Calculated properties

| crystal | symmetry | method | result |
|---|---|---|---|
| PtPd5Ag4 | P4/mmm | MACE-MPA-0 (machine-learned potential) | elastic constant C44 63.87 GPa; νH 0.342; polycrystalline longitudinal elastic wave velocity vl 3.900 km s⁻¹; speed of sound (shear waves, polycrystal) 1.911 km s⁻¹; θD from the mean sound velocity 251.5 K |
| Ba4SSe3 | R-3m, #166 | PET-MAD-S 1.6 (machine-learned potential) | elastic constant C44 30.85 GPa; νH 0.247; polycrystalline longitudinal elastic wave velocity vl 3.938 km s⁻¹; speed of sound (shear waves, polycrystal) 2.283 km s⁻¹; θD from the mean sound velocity 229.2 K |
| S2Sb2Te | R3m, #160 | SevenNet-0+D3(BJ) (machine-learned potential) | elastic constant C44 9.40 GPa; νH 0.377 |
| CrRbSe2 | P-3m1, #164 | SevenNet-0 (machine-learned potential) | elastic constant C44 19.93 GPa; νH 0.272; polycrystalline longitudinal elastic wave velocity vl 3.903 km s⁻¹; speed of sound (shear waves, polycrystal) 2.183 km s⁻¹; θD from the mean sound velocity 246.1 K |